Calculated properties

| Compound | Case | Theory | Remark | Result |
|---|---|---|---|---|
| dangling bond on an N atom bonded to two Si and one Ga, near Si3N4/polar-GaN interfaces | 1.3 Å into the amorphous Si3N4 from interface 1, the Ga face, (0001), of GaN against Si3N4, total charge +1, reaction: N-H + H on an anion → bare N + H2 | DFT-HSE06 | one path at one site in one model; the bonds that change differ from those named; more than one step, with one saddle converged; a lower spin state wasn't relaxed; no saddle lies above both ends; not checked against measurements | forward barrier 5.26 eV |
| an O vacancy near the interface of amorphous Al2O3 on bixbyite In2O3(001) | 0.1 Å into the bixbyite In2O3 from interface 2, total charge +1, reaction: H in the O vacancy → the vacancy + H on a nearby anion | DFT-r2SCAN | one path at one site in one model; may include a change elsewhere in the stack; not checked against measurements | forward barrier 1.48 eV; reverse barrier 1.91 eV; reaction energy (final less initial state) -0.43 eV |